Simulation summary

According to DFT (LDA), RuZrSi [P4/nmm] (remark: doubtful: it includes the strain energy of another functional's geometry) has a relative energy vs. the Pnma polymorph of 126.7 meV per atom. According to vdW-DF-C09, Au$_{6}$Pd$_{2}$Cr [C2/m] (remark: doubtful: it includes the strain energy of another functional's geometry) has an E$_{form}$ of -0.01 eV/atom. According to hybrid DFT (HSE06), AlCd$_{2}$AgSe$_{4}$ [Cm] (-1.5% uniaxial strain along [100]) has a longest Cd bond length in the first coordination shell of 2.761 Å and a mean strain normal to the load axis of 0.492 %. According to DFT-PBEsol, Ga$_{2}$Ag$_{7}$ [P-3m1] (+2% uniaxial strain along [0001], other dimensions held) (remark: doubtful) has a strain-induced change in total energy of 2.748 meV per atom. At the hybrid DFT (HSE06) level, Zr4Nb5 [P-3m1] shows a calculated band-gap energy of 0.00 eV. At the AM05 level, Hf$_{2}$PbSrO$_{6}$ [Imm2] shows a hole effective mass (harmonic mean over directions) of 1.849 mₑ. According to DFT (r2SCAN), Hf$_{2}$CaKO$_{6}$ [Cmmm] has a ρ of 6.499 g/cm³, an average nearest-neighbour interatomic distance of 2.180 Å, an a of 8.135 Å, a b-axis length of 8.159 Å, a unit-cell parameter c of 4.097 Å and a mean bond length between the Hf site and its 6 nearest neighbours of 2.058 Å. According to DFT (r2SCAN), CuCoRhTa [F-43m] has a K$_{0}$ of 242 GPa.